Simulation summary

| formula | symmetry | system | theory | result |
|---|---|---|---|---|
| Ca2SrTi3O9 | #38 | - | DFT (PBEsol) | hole mass (harmonic mean over directions) 1.194 m_e |
| WMoS2Se2 | P3m1 | -1% biaxial strain in the (0001) plane | GFN1-xTB (tight binding) | energy relative to the unstrained cell 2.216 meV/atom; mean in-plane stress, positive in tension -1.989 GPa |